Simulation summary

PBEsol ΔSCF on HSE06 geometries predicts that an O atom (bonded to 3 Al at 1.76 to 1.89 Å; 3.9 Å from the defect's centre; 4.3 Å into the amorphous Al2O3 from the interface at the C face (000-1) of 4H-SiC) at an O vacancy (charge 0; 2.1 Å into the amorphous Al2O3 from the interface at the C face (000-1) of 4H-SiC) in a stack of Al2O3 on (0001)-oriented SiC (4H polytype) (remark: atoms' shifts narrowly missed their lab check; one small model of the interface) has an O 1s binding energy shift relative to the average inside the defect-free amorphous Al2O3 of -0.68 eV, an initial-state (IS) core-level shift ΔEIS of O 1s, with the mean binding energy inside the defect-free amorphous Al2O3 taken as zero of -0.60 eV and a final-state contribution to the O 1s core-level shift relative to the mean line inside defect-free amorphous Al2O3 of -0.08 eV.
LAK ΔSCF on r2SCAN geometries predicts that an O atom (neighbours Ga at 1.82 Å (which has 4 O), Zn at 2.00 Å (4 O), In at 2.16 Å (5 O), In at 2.40 Å (6 O)) in non-crystalline In–Ga–Zn oxide with [In]:[Ga]:[Zn] = 2:1:2 (sample 7, generated by quenching, no defect introduced) (remark: not checked against measurements; a learned potential made the glass) has an O 1s core-level binding energy shift relative to the O average in the defect-free film of 0.38 eV.
LAK ΔSCF on r2SCAN geometries gives an O atom (neighbours Zn at 1.90 Å (which has 3 O), In at 2.11 Å (5 O), In at 2.14 Å (6 O), In at 2.46 Å (6 O); 2.28 Å from the defect) at an O vacancy (charge +2; the missing O was bonded to 2 In and 1 Zn; nearest metals In at 2.3 Å, Zn at 2.4 Å, In at 2.6 Å, Zn at 2.9 Å and In at 3.1 Å) in non-crystalline In–Ga–Zn oxide with [In]:[Ga]:[Zn] = 4:1:1 (remark: not checked against measurements; a learned potential made the glass; without the cell's charged background, about 0.2 eV higher per unit of positive charge) an O 1s core-level binding energy shift relative to the O average in the defect-free film of 0.09 eV.
LAK ΔSCF on r2SCAN geometries predicts that an O atom (neighbours In at 2.12 Å (which has 6 O), In at 2.17 Å (5 O), In at 2.17 Å (5 O), In at 2.43 Å (6 O); 3.64 Å from the defect) at an O vacancy holding one H (charge +1; as H on metal; the missing O was bonded to 3 In; nearest metals In at 1.9 Å, In at 2.0 Å, In at 2.1 Å, Zn at 3.5 Å and In at 3.5 Å) in amorphous In-Zn-O with In:Zn = 5:1 (remark: not checked against measurements; a learned potential made the glass; without the cell's charged background, about 0.2 eV higher per unit of positive charge) has an O 1s core-level binding energy shift relative to the O average in the defect-free film of -0.30 eV.
PBEsol ΔSCF on HSE06 geometries gives an O atom (bonded to 2 Ge at 1.74 to 1.76 Å with an angle of 151°; 3.0 Å from the defect's centre; 1.3 Å into the amorphous GeO2 from the interface) at an O vacancy (charge 0; 0.1 Å into the amorphous GeO2 from the interface) in a stack of GeO2 on Ge(001) (remark: atoms' shifts narrowly missed their lab check; one small model of the interface) an O 1s binding energy shift relative to the average inside the defect-free amorphous GeO2 of -0.69 eV, an initial-state (IS) core-level shift ΔEIS of O 1s, with the mean binding energy inside the defect-free amorphous GeO2 taken as zero of -0.12 eV and a final-state contribution to the O 1s core-level shift relative to the mean line inside defect-free amorphous GeO2 of -0.57 eV.
HSE06 ΔSCF on r2SCAN geometries gives the Y–Y complex (Y_Zr–Y_Zr) in m-ZrO2 (charge 0, atom: O with 1 O at 1.49 Å, 2 Zr at 2.24 to 2.26 Å and 1 Y at 2.34 Å, 2.3 Å from the defect) (remark: such values missed their lab check) an oxygen 1s core-electron binding energy minus its value at the same site in the defect-free lattice of 2.96 eV and an O 1s core-level binding energy shift relative to the average over O sites in the perfect crystal of 2.71 eV.
HSE06 ΔSCF on r2SCAN geometries gives an O atom (neighbours Zn at 2.01 Å (which has 4 O), In at 2.12 Å (5 O), In at 2.15 Å (5 O), In at 2.18 Å (5 O)) in non-crystalline In–Ga–Zn oxide with [In]:[Ga]:[Zn] = 3:1:1 (sample 6, generated by quenching, no defect introduced) (remark: not checked against measurements; a learned potential made the glass) an O 1s core-level binding energy shift relative to the O average in the defect-free film of 0.33 eV.
HSE06 ΔSCF on r2SCAN+rVV10 geometries predicts that an O atom (in AlClHO; bonded to H and Al, and to Hf of the surface) of the adsorbed product of the step O-AlMeCl* + H2O → O-AlCl(OH)* + CH4 (earlier: AlMe2Cl monomer binds at O-H and loses Me as CH4) on hydroxylated m-HfO2(-111) with terminal and bridging OH coverages of 2.3 and 2.3 nm⁻² (surface coverage 0.76 nm⁻²) (remark: not checked against measurements; the product may have lower forms) has a XPS chemical shift of O 1s vs. O bonded to 2 H in H2O(g) of -2.30 eV.